According to r2SCAN-L, Ti2Ta2W2C3 (C2/m) (remark: doubtful: it includes the strain energy of another functional's geometry) has a formation enthalpy of -0.6 eV atom⁻¹. At the PET-OMat-S (machine-learned potential) level, La3RuIn (#69) shows a formation enthalpy of -0.4 eV atom⁻¹. According to DFT-r2SCAN, Pt7In3 (C2/m) has a formation enthalpy of -0.4 eV atom⁻¹. According to DFT-HSE06, CrV2CN2 (#69) (remark: doubtful) has a formation enthalpy of -0.7 eV atom⁻¹. At the DFT-PBEsol level, Hf3NbAl12 (#229) shows a formation enthalpy of -0.3 eV atom⁻¹. According to DFT-PBEsol, NaBaCdSb (#216) has a formation enthalpy of -0.5 eV atom⁻¹. According to DFT-PBEsol, ZrPt6Ag (#123) has a formation enthalpy of -0.5 eV atom⁻¹. According to RPA@r2SCAN, TiRu4Al3 (#123) has a formation enthalpy of -0.7 eV atom⁻¹. According to PET-OMat-S (machine-learned potential), CrCoFe6Pt2Ni6 (#8) has a formation enthalpy of 0.0 eV atom⁻¹. According to DFT-PBEsol, ScAsSb (#129) has a formation enthalpy of -0.6 eV atom⁻¹. At the DFT-PBEsol level, Ag7Au (#12) shows a formation enthalpy of 0.0 eV atom⁻¹. According to DFT (LDA), ZrTeS4 (#10) (remark: doubtful: it includes the strain energy of another functional's geometry) has a formation enthalpy of -0.9 eV atom⁻¹. At the DFT-PBEsol level, Li2SiSO6 (R3) shows a formation enthalpy of -1.9 eV atom⁻¹. At the BEEF-vdW level, V3RuNi3Si5 (#160) (remark: doubtful: it includes the strain energy of another functional's geometry) shows a formation enthalpy of -0.2 eV atom⁻¹. At the MS-B86bl level, Mg2GdNi9 (#166) (remark: doubtful) shows a formation enthalpy of -0.2 eV atom⁻¹. At the DFT-PBEsol level, Ni3Ag3Ga2 (Pmmm) shows a formation enthalpy of -0.1 eV atom⁻¹.